Computed values

## alpha-GaN, chromium substitutional on gallium, charge -1, spin 2, about C3v symmetry, nucleus: Cr with 4 N at 2.02 to 2.10 Å, part of the defect and with the most spin
DD-PBE0 on HSE06 geometries results
atomic spin population (Voronoi partitioning): 3.582 electrons

## a-InGaO (In:Ga = 1:2), O atom (bonded to 1 In and 2 Ga; 2.51 Å from the defect) at interstitial H (charge -1; as H on metal; nearest metals Ga at 1.6 Å, Ga at 2.0 Å, Ga at 2.9 Å, Ga at 3.0 Å and In at 3.1 Å)
r2SCAN results
remark: not checked against measurements; a learned potential made the glass; usually not the lowest form at this charge; without the cell's charged background, about 0.2 eV higher per unit of positive charge; with the core hole its sign may differ
initial-state O 1s core-level binding energy shift relative to the O average in the defect-free film: 0.23 eV
initial-state ΔBE(O 1s) vs. the same atom without the defect: -0.18 eV

## orthorhombic Hf0.5Zr0.5O2(100) film on an amorphous SiO2 substrate, Hf atom (bonded to 2 F at 1.93 to 2.08 Å and 5 O at 2.06 to 2.40 Å; bonded to the added F; 1.1 Å into the orthorhombic Hf0.5Zr0.5O2 from the interface) at an O vacancy with added 2 F (charge +1; spin moment 1 μB; at the interface) in a stack
HSE06 ΔSCF results
remark: atoms' shifts narrowly missed their lab check; one small model of the interface; the alloy is an ordered stand-in; the mean of any spin-split line; the frozen core made Hf's shifts 21% too large in test molecules
Hf 4f core-level binding-energy shift relative to the mean line inside the defect-free orthorhombic Hf0.5Zr0.5O2: 0.27 eV

## bare Pt(111), ordered monolayer of the amine C18H39N (R-NH2 → RNH2*, R = octadecyl), 4.28 molecules per nm², 2 per cell
BEEF-vdW on rev-vdW-DF2 geometries results
remark: this kind of calculation missed its lab check; such changes were mostly too negative
coating-induced work function change: -3.35 eV

## monoclinic Ga2O3, complex formed by a silicon substitutional on gallium and a beryllium substitutional on gallium, charge 0, at a 4-fold site of Ga, C1 symmetry, local vibrational mode: the 3rd highest of 4
r2SCAN results
remark: its lab check passed, but had no case like this; may lie within the host's longitudinal optical band
harmonic frequency ω: 829 cm-1
ω_harm (defect ²⁸Si → ³⁰Si): 821 cm-1
harmonic wavenumber after ¹⁶O → ¹⁸O isotopic substitution of one oxygen atom 1.67 Å from the defect's silicon: 825 cm-1

## BN (F-43m), complex formed by a magnesium substitutional on boron and a carbon substitutional on boron, charge +1, spin 1/2, about Cs symmetry, nucleus: N with 4 B at 1.56 to 1.57 Å, 2.33 Å from the atom with the most spin, mean of 2 alike
r²SCAN on HSE06 geometries results
¹⁴N nuclear quadrupole coupling constant: 0.43 MHz
atomic spin population (Voronoi partitioning): 0.060 electrons

## monoclinic ZrO2(-111) hydroxylated to 4.5 bridged OH groups/nm², surface Zr atom (bonded to 6 O, and to Cl of the adsorbate; 1.5 Å below the adsorbate-free surface's top heavy atom; one of 2 alike) beside intact adsorbed AlCl3, 0.75 nm⁻² coverage
PBEsol ΔSCF on r²SCAN+rVV10 geometries results
remark: its lab check passed, but had no case like this; a bond of the surface opens; less sure for a transition metal in a compound
Zr 3d5/2 binding energy shift relative to the substrate peak: 0.05 eV

## gaseous Rh(vtms), name: (vinyltrimethylsilane)rhodium
ωB97M-V//ωB97X-D3(BJ) results
remark: not checked against measurements
adiabatic ionisation energy to the rearranged cation: 6.42 eV

## F-modified Mo(100) (7.6 F nm⁻² added to the bare surface), recoil ejection of MoF from the surface, single trajectory, E_recoil = 8.575 eV, whole-group kick of MoF (shared ligands counted) outward along the normal, 9 Mo-Mo + 1 Mo-F + 1 F-Mo anchoring bonds, Mo depth 1.52 Å below the highest atom, 0.79 nm² cell at 0 K
r²SCAN molecular dynamics results
normal component of the MoF kinetic energy after 15.12 fs: 6.57 eV
normal component of the MoF kinetic energy after 32.21 fs: 4.32 eV
normal component of the MoF kinetic energy after 51.55 fs: 3.26 eV
normal component of the MoF kinetic energy after 74.42 fs: 2.46 eV
normal component of the MoF kinetic energy after 100.57 fs: 1.85 eV
normal component of the MoF kinetic energy after 129.99 fs: 1.42 eV

## Ru (P6_3/mmc), W_Ru-C_i pair, separated by 2.07 Å, 4 host atoms adjacent to both, 5 Ru around C, 96-site supercell
r2SCAN results
remark: not checked against measurements
E_bind (> 0 attractive, < 0 repulsive): 0.144 eV

## diamond cubic Si (Fd-3m), complex formed by substitutional platinum and substitutional germanium, spin state with total moment 1 μB for defect charge +1 and 0 μB for defect charge 0
HISS results
remark: the spin is unsure; the pair isn't bound at some charges; such values missed their lab check
emission FWHM at 0 K for hole capture in charge state 0: 0.12 eV

## Y2Si2O7 in non-crystalline form, one Ar atom
PBE0-D3(BJ) on r²SCAN+rVV10 geometries results
remark: not checked against measurements; a learned potential made the glass; in some cells one of the path's saddles is unconfirmed, so the barrier may be too low, or a lower path may be missing
permeation energy barrier ΔE_perm (top of the easiest pathway through the glass, with the free gas as zero), median value for 5 cells: 3.84 eV
energy barrier for diffusion along the easiest path through the glass (highest point minus lowest-energy site, median of 5 supercells): 3.13 eV

## an Al vacancy near the interface of Si3N4 on the polar faces of Al0.25Ga0.75N, 3.9 Å into the Al0.25Ga0.75N from interface 2, the N face, (000-1), of Al0.25Ga0.75N against Si3N4, at a site bonded to 4 N
HSE06 results
remark: one site in one model; a nearby site is lower; a lower state of another sort isn't counted; the defect moves or rebonds away from this site; not converged with the cell's size; this method missed its lab check
ε(-2/-3) − E_VBM, Al0.25Ga0.75N: 2.37 eV
(-2/-3) charge transition level below the CBM of Al0.25Ga0.75N: 1.35 eV
(-2/-3) charge transition level above the a-Si3N4 VBM: 1.94 eV
conduction band minimum of amorphous Si3N4 minus the (-2/-3) charge transition level: 2.50 eV

## antipolar Pbca phase of ZrO2 with In substituted on 6.25% of the cation sites and 1.56% of the O sites vacant for charge compensation, epitaxial constraint: polar phase (111), biaxial strain +2%, orientation of lowest energy for this phase, 1 SQS, Zr30In2O63
r²SCAN+rVV10 results
effective coordination number (ECN) of In: 6.1
average bond length of In: 2.197 Å
effective coordination number (ECN) of Zr: 6.7
average bond length of Zr: 2.161 Å
effective coordination number (ECN) of O: 3.4
average bond length of O: 2.161 Å

## amorphous phase of InGaZnO4 (3 K/ps quench), O atom (of a hydroxyl; neighbours Ga at 1.90 Å (which has 4 O), Zn at 2.03 Å (4 O), Zn at 2.15 Å (5 O); H at 1.022 Å; 1.02 Å from the defect) at interstitial H (charge -1; as a hydroxyl; nearest metals Ga at 2.3 Å, Zn at 2.4 Å, Zn at 2.5 Å, Zn at 2.6 Å and In at 2.6 Å)
HSE06 on r²SCAN geometries results
remark: such values missed their lab check; a learned potential made the glass; it may ionize in a larger cell; metals trap two of the electrons, and in HSE06 such forms are almost never as stable as charge +1; the sign means little, as η is near 1
oxygen-17 quadrupolar coupling C_Q: 3.89 MHz
EFG asymmetry parameter η: 0.87

## first transition state (TS1) of aqueous Si–N bond cleavage by H2O, assisted by NH3, in the Si(NHSiH3)(NH2)2-NH2 cluster model of silicon nitride, 3 further explicit waters, etchant at 1 mol/L, associative path; at this point: Si-O forms and H transfer
ωB97M-V/SMD//B3LYP-D4 results
Si–N(leaving group) Wiberg bond index: 0.74
charge of the central Si in Knizia's intrinsic atomic orbital scheme: 1.70 e
q_IAO(leaving N): -0.99 e
Wiberg bond index (WBI) for the incipient Si–O bond: 0.34

## amorphous SiO2 surface with 1.4 free OH/nm², etch step (*O)2Si(OH)2 + H2O(g) → (*O)Si(OH)3 + *OH (H2O breaking the Si-O back bond; once the site has reacted with 1 H2O), at the Si atom initially coordinated to four O atoms at 1.61, 1.63, 1.63 and 1.64 Å, breaking the 1.61 Å bond, 1.45 nm² supercell
r²SCAN+rVV10 results
remark: one patch of a glass that a learned potential made; one site of one small amorphous model; the surface is metastable, as it has a lower form
ZPE(TS) − ZPE(adsorbed reactant): -0.07 eV
transition-state ZPVE relative to that of the separated reactants: 0.04 eV
zero-point energy correction to the adsorption energy prior to reaction: 0.11 eV
ΔZPE_rxn (separated reactants → product): 0.07 eV

## amorphous multicomponent oxide with In, Ga and Zn cations in a mole ratio of 1:4:1, O atom (bonded to 2 Ga and 1 Zn; 2.56 Å from the defect) at interstitial H (charge +1; as a hydroxyl; nearest metals Ga at 2.2 Å, Zn at 2.4 Å, Ga at 2.7 Å, In at 2.8 Å and In at 2.9 Å)
LAK on r²SCAN geometries results
remark: such values missed their lab check; a learned potential made the glass
oxygen-17 quadrupolar coupling C_Q: 3.44 MHz

## amorphous In-Ga oxide (In:Ga = 3:1), O atom (neighbours In at 2.08 Å (which has 6 O), In at 2.09 Å (6 O), In at 2.19 Å (6 O); 2.63 Å from the defect) at interstitial H (charge -1; as H on metal; nearest metals In at 1.8 Å, Ga at 2.1 Å, In at 2.7 Å, In at 2.9 Å and In at 3.3 Å)
r2SCAN results
remark: such values missed their lab check; a learned potential made the glass; usually not the lowest form at this charge
oxygen-17 quadrupolar coupling C_Q: -3.79 MHz
EFG asymmetry parameter η: 0.63

## DMA on clean Ag(111), 0.87 intact molecules per nm²
r²SCAN+rVV10 results
deformation energy of the substrate: 0.02 eV
deformation energy of the adsorbate: 0.01 eV
interaction energy between the deformed adsorbate and the deformed surface: -0.88 eV
nonlocal correlation contribution to the adsorption energy (dispersion): -0.32 eV

## hydroxylated α-Al2O3(0001) (15.3 bridging OH/nm²), band of the symmetric Si-Cl stretch of Cl bonded to Si (mixed with the motion of the slab's own bonds; skeletal bend at Al bonded to six O; one mode per cell) at the reacting site after the step O-H* + Si(nPr)Cl3 → O-Si(nPr)Cl2* + HCl, supercell cross-section 1.4 nm²
rev-vdW-DF2 results
remark: the product may have lower forms
average bond length for the stretching mode: 2.123 Å

## bare NiAl(110) surface, surface Al atom (bonded to 6 Ni and 2 Al, and to N of the adsorbate; 0.2 Å above the adsorbate-free surface's top heavy atom) beside intact adsorbed EtNH2, 1.08 nm⁻² coverage
r²SCAN ΔSCF on r²SCAN+rVV10 geometries results
remark: its lab check passed, but had no case like this
Al 2p3/2 binding energy shift relative to the substrate peak: 0.31 eV
initial-state Al 2p3/2 chemical shift referenced to the substrate signal: 0.40 eV
Al 2p3/2 XPS shift due to final-state effects, measured from the substrate's own peak: -0.09 eV

## near-interface interstitial H atom in the HfO2-on-GaAs(110) stack, 0.0 Å into the GaAs from interface 2, the lower (110) face of GaAs against HfO2, bonded to 1 H at charge +1, bonded to 1 Hf at charge -1
HSE06 results
remark: one site in one model; shallow levels aren't counted; the defect moves or rebonds away from this site
stable charge state q at EF = EV (GaAs): 1 e
stable charge state for the Fermi level at the GaAs conduction band minimum: -1 e

## V_O defect in the interface region of Al2O3 on Si(001), 6.7 Å into amorphous Al2O3 from interface 2, the lower (001) face of Si against Al2O3, site bonded to 3 Al
HSE06 results
remark: one site in one model
spin-only total magnetic moment of the supercell, charge state 0: 0.00 μB
shortest distance between Al atoms on opposite sides of the vacancy, charge state 0: 2.82 Å